Calculated properties

[rev-vdW-DF2//PBE0-D3(BJ)] gas-phase reaction Al(CH3)ClI → AlCl + CH3I (remark: not checked against measurements): reaction enthalpy at 298 K = 235.1 kJ/mol
[ωB97M-V//PBE0-D3(BJ)] gas-phase reaction CH2CCHC(CH2)OH → CH2CCHC(CH2)O + H (remark: not checked against measurements): reaction enthalpy at 298 K = 351.1 kJ/mol
[CCSD(T)//PBE0-D3(BJ)] gas-phase reaction RuCp(allyl)(CO) + H2 → Ru(allyl)H(CO) + CpH (remark: not checked against measurements): reaction enthalpy at 298 K = 254.6 kJ/mol
[PBE0-D3(BJ)] gas-phase reaction SiI3OC(CH3)(CHC(CH3)(O)) → SiIOC(CH3)(CHC(CH3)(O)) + I2 (remark: not checked against measurements): reaction enthalpy at 298 K = 193.6 kJ/mol, reaction entropy at 298 K and 1 bar = 159 J/(mol K)
[CCSD(T)//ωB97X-D3(BJ)] exchange reaction HfF₄(g) + AlH₃(g) → HfHF₃(g) + AlH₂F(g) (remark: not checked against measurements): reaction enthalpy at 298 K = 25.0 kJ/mol
[CCSD(T)//PBE0-D3(BJ)] gas-phase reaction ZrCp(NMe2)3 + NH3 → ZrCp(NH2)(NMe2)2 + HNMe2 (remark: not checked against measurements): reaction enthalpy at 298 K = 5.0 kJ/mol
[ωB97M-V//ωB97X-D3(BJ)] exchange reaction GeH₄(g) + SiH₃N(CH₃)₂(g) → GeH₃N(CH₃)₂(g) + SiH₄(g) (remark: not checked against measurements): reaction enthalpy at 298 K = 46.3 kJ/mol, Gibbs energy of reaction at 100 °C and 1 bar = 47.5 kJ/mol, Gibbs energy of reaction at 200 °C and 1 bar = 47.7 kJ/mol, Gibbs energy of reaction at 300 °C and 1 bar = 47.8 kJ/mol, Gibbs energy of reaction at 400 °C and 1 bar = 47.9 kJ/mol
[ωB97M-V//PBE0-D3(BJ)] the gas-phase reaction SiF3CH3 → CH3F + SiF2 (remark: not checked against measurements): reaction enthalpy at 298 K = 389.9 kJ/mol
[rev-vdW-DF2//PBE0-D3(BJ)] gas-phase reaction cyclo[C(CH3)CH2CH2CH2CH] → cyclo[C(CH3)CHCH2CHCH] + H2 (remark: not checked against measurements): reaction enthalpy at 298 K = 87.5 kJ/mol
[ωB97M-V//PBE0-D3(BJ)] the gas-phase reaction GaH2(NH2) → GaH + NH3 (remark: not checked against measurements): reaction enthalpy at 298 K = 107.4 kJ/mol, Gibbs energy of reaction at 298 K and 1 bar = 69 kJ/mol, Gibbs energy of reaction at 500 K and 1 bar = 43 kJ/mol, Gibbs energy of reaction at 700 K and 1 bar = 19 kJ/mol
[r²SCAN-D4//PBE0-D3(BJ)] gas-phase reaction Hdmap → CH3C(CH2)OH + HN(CH3)2, Hdmap: 1-dimethylamino-2-propanol (remark: not checked against measurements): reaction enthalpy at 298 K = 59.1 kJ/mol
[optB88-vdW//PBE0-D3(BJ)] gas-phase reaction AlH2(N(CH3)2) → AlH2 + N(CH3)2 (remark: not checked against measurements): reaction enthalpy at 298 K = 378.9 kJ/mol
[r²SCAN-D4//ωB97X-D3(BJ)] abstraction Ta(CH₃)₃Cl₂(g) + SiH₃(g) → Ta(CH₃)₃Cl(g) + SiH₃Cl(g) (remark: the same calculation in ωB97M-V missed its lab check on transition metals' reaction enthalpies; strong spin-orbit coupling is left out): reaction enthalpy at 298 K = -13.2 kJ/mol
[r²SCAN-D4//PBE0-D3(BJ)] gas-phase reaction Co(hfac)2 + H2O → Co(OH)(hfac) + Hhfac, hfac: hexafluoroacetylacetonato (remark: not checked against measurements): reaction enthalpy at 298 K = 132.6 kJ/mol
[r²SCAN-D4//ωB97X-D3(BJ)] gas-phase oxidative addition Ru(Me-amd)2(CO) + SiH4 → RuH(Me-amd)2(SiH3)(CO), Me-amd: N,N'-dimethylacetamidinate (remark: the same calculation in ωB97M-V missed its lab check on transition metals' reaction enthalpies; a species has a lower, rearranged form; the bond is only partly broken in the product): reaction enthalpy at 298 K = -111.4 kJ/mol
[r²SCAN-D4//PBE0-D3(BJ)] gas-phase reaction RuCp(allyl)(CO) + H2 → RuCpH(CO) + propene (remark: not checked against measurements): reaction enthalpy at 298 K = 134.8 kJ/mol
[r²SCAN-D4//ωB97X-D3(BJ)] gas-phase reaction Al(CH3CH(CH3)O)(CH3)2 + Si(OH)(CH3)(OSiH3)2 → Al(OSi(CH3)(OSiH3)2)(CH3)2 + CH3CH(CH3)OH, second reactant: a molecular model of a silanol beside a methyl; surface modeled: a low-k organosilicate (remark: not checked against measurements; the pair has a much lower bound form, so the molecule may stay on the site instead; the new group bends back onto the metal, which a surface may not allow): reaction enthalpy at 298 K = -35.7 kJ/mol
[rev-vdW-DF2//PBE0-D3(BJ)] gas-phase reaction AlH(CH3)Cl → AlCl + CH4 (remark: not checked against measurements): reaction enthalpy at 298 K = 48.8 kJ/mol
[r²SCAN-D4//ωB97X-D3(BJ)] abstraction SiCl₄(g) + SiH₃(g) → SiCl₃(g) + SiH₃Cl(g): reaction enthalpy at 298 K = -0.2 kJ/mol
[PBE0-D3(BJ)//ωB97X-D3(BJ)] the gas-phase protolysis NbF5 + HN(CH3)2 → Nb(N(CH3)2)F4 + HF (remark: the same calculation in ωB97M-V missed its lab check on transition metals' reaction enthalpies): reaction enthalpy at 298 K = 36.9 kJ/mol
[rev-vdW-DF2//PBE0-D3(BJ)] gas-phase reaction Cu(iPr-amd) → Cu(CH3) + CH3CH(CH3)NC(CH3)NCHCH3, iPr-amd: N,N'-diisopropylacetamidinate (remark: not checked against measurements): reaction enthalpy at 298 K = 106.2 kJ/mol
[RPBE//PBE0-D3(BJ)] gas-phase reaction SiCl3N(CH3)2 → SiCl3NCH3 + CH3: reaction enthalpy at 298 K = 307.6 kJ/mol
[r²SCAN+rVV10//PBE0-D3(BJ)] gas-phase reaction TaCp(CO)4 → Ta(CO)4 + Cp (remark: not checked against measurements): reaction enthalpy at 298 K = 492.7 kJ/mol
[r²SCAN-D4//PBE0-D3(BJ)] gas-phase reaction Bi(NEtMe)3 → Bi(NHMe)(NEtMe)2 + C2H4 (remark: not checked against measurements): reaction enthalpy at 298 K = 86.4 kJ/mol